When a surface O atom (bonded to 2 Hf, and to Al of the adsorbate; 0.2 Å below the adsorbate-free surface's top heavy atom) beside the adsorbed product of the step O-H* + AlMe2Cl → O-AlMeCl* + CH4 on hydroxylated (001) face of monoclinic-phase HfO2 bearing 7.6 bridging OH groups per square nanometer (adsorbed at a surface density of 0.95 × 10¹⁴ per cm²) is calculated with r²SCAN on r²SCAN+rVV10 geometries (remark: the product may have lower forms), the ground-state partial charge on O from Bader analysis is -1.41 e and the Bader charge of O with the core hole (hole charge included) is -0.84 e.